## SrCd2Cl6 (space group P-31m)
r²SCAN+U, scaled to measurement results
Mn²⁺ luminescence energy from r2SCAN+U: 2.01 eV

## Ti$_3$BiTe (space group P2$_1$/m)
DFT-r2SCAN results
elastic shear modulus: 36 GPa
Young's modulus E: 91 GPa

## CuMg$_2$AlS$_4$ (space group I$\bar{4}$2m)
DFT-HSE06 results
magnetization M: 0.00 μ_B/atom

## Y$_3$Cu$_2$ (111) surface (space group Cmmm)
DFT-r2SCAN results
WF: 3.34 eV

## Zr$_2$Ru$_5$SiB$_2$ (310) surface (space group P4/mbm)
DFT-r2SCAN results
surface energy per unit area: 2.78 J m-2

## Ag$_4$In$_3$(AsSe$_6$O$_{24}$)(SeO$_4$)$_2$ (20$\bar{1}$) surface (space group C2/m)
DFT-r2SCAN results
surface energy per unit area: 0.33 J m-2

## AgCuZnSiTe4 (space group I-4), (102) surface
r²SCAN+rVV10 results
remark: a learned potential puts a cut that couldn't be used 0.06 J/m² lower
ionisation potential from a semi-local functional: 4.95 eV
semilocal electron affinity χ = E$_{vac}$ − E$_C$: 3.71 eV

## Ba$_2$SiSe$_4$ (space group P2$_1$/m)
DFT-HSE06 results
theoretical direct gap E$_g$^dir: 3.30 eV

## ZnAl$_2$GeN$_4$ (space group I$\bar{4}$2m)
DFT-r2SCAN results
CBM effective mass: 0.28 mₑ

## Mg$_2$ZrIr$_3$ (space group Cmmm)
DFT-PBEsol results
enthalpy of formation: -0.58 eV per atom

## LaNi3Cu2 (space group P6/mmm), (10-10) surface
the study of adsorption in HSE06 (starting from r²SCAN's structures) results
oxygen adsorption energy calculated with the HSE06 hybrid functional: -1.90 eV
nitrogen adsorption energy calculated with the HSE06 hybrid functional: -0.89 eV
ΔΔE_ads(N − O) from HSE06 hybrid DFT: 1.011 eV

## Mg$_{31}$Ru$_{32}$SiP$_{32}$ (space group Cm)
DFT-PBEsol results
cell volume per atom: 14.4 Å^3/atom

## Zr$_2$TiN (space group Immm)
DFT-PBEsol results
enthalpy of formation: -1.03 eV per atom

## NiAs$_2$O$_4$ (space group P4$_2$/mbc)
r²SCAN+U, with faces that a learned potential relaxed and DFT didn't results
formation energy of a 5 nm nanoparticle from MLIP-relaxed slabs (no DFT relaxation): -1.292 eV per atom

## CrIr$_2$Zn (102) surface (space group P4/mmm)
DFT-r2SCAN results
surface energy per unit area: 2.15 J m-2

## Sc$_3$Ga (space group P6$_3$/mmc)
DFT-PBEsol results
cell volume per atom: 20.3 Å^3/atom

## Hf2InC MAX phase (space group P63/mmc)
DFT-r2SCAN results
magnetization M: 0.00 μ_B/atom

## Cs$_2$K$_4$Zn$_2$O$_5$ (110) surface (space group C2/m)
DFT-r2SCAN results
surface energy per unit area: 0.34 J m-2

## La$_2$GaN$_3$ (space group C2/c)
DFT-HSE06 results
theoretical bandgap energy: 2.64 eV

## Zr2Pd (space group I4/mcm), (321) surface
r²SCAN+rVV10 results
WF: 3.88 eV

## Tm$_3$Al$_5$O$_{12}$ garnet
DFT-HSE06 results
remark: 4f levels left out
theoretical bandgap energy: 6.57 eV

## Zr$_2$CdN (10$\bar{1}$1) surface (space group P6$_3$/mmc)
DFT-r2SCAN results
surface energy per unit area: 1.74 J m-2

## SrMgAg$_2$ (space group Pnma)
r²SCAN+rVV10 results
enthalpy of formation: -0.19 eV per atom

## BaPtGe$_3$ (space group I4mm)
DFT-r2SCAN results
crystallographic density D$_x$: 8.43 g/cm^3
formation energy with respect to competing phases: -61 meV atom⁻¹
cohesive energy of the solid: 4.54 eV per atom
N(E$_F$): 0.31 per eV per atom